First-principles data

[transition-state theory on RPBE//r2SCAN+rVV10] hydroxylated monoclinic HfO₂(001) surface bearing 7.6 bridging OH per nm², reaction O-H* + O-Ta(NMe2)4* → (O)2Ta(NMe2)3* + HNMe2 (later ligand exchange; following O-H* + Ta(NMe2)5 → O-Ta(NMe2)4* + HNMe2; the grafted Ta is bonded to two O and one OH of the surface), simulation cell of area 1.06 nm² (remark: r2SCAN+rVV10 missed its lab check on barriers; a higher saddle may lie on the way): common logarithm of the barrier-crossing rate coefficient in s⁻¹ at 100 °C = 10.4, common logarithm of the barrier-crossing rate coefficient in s⁻¹ at 200 °C = 11.0, common logarithm of the barrier-crossing rate coefficient in s⁻¹ at 300 °C = 11.4, common logarithm of the barrier-crossing rate coefficient in s⁻¹ at 400 °C = 11.7